Calculated properties

Compound	System	Method	Remark	Binding energy E_b of the gallium 2p3/2 level with respect to the vacuum level of the surface without adsorbates (calibrated to one measured line) [eV]
bare amorphous InGaZnO4 substrate	surface Ga atom (bonded to 3 O, and to C of the adsorbate; 1.5 Å below the adsorbate-free surface's top heavy atom) beside reacted GaMe3 (split into C2H6Ga (on O) and CH3 (on Ga)), coverage 0.86 × 10¹⁴ cm⁻²	r2SCAN ΔSCF on r2SCAN+rVV10 geometries	its lab check passed, but had no case like this; one small patch, and a learned potential made the glass; its calibration, in a metal, may not carry over; other products may be lower	1122.34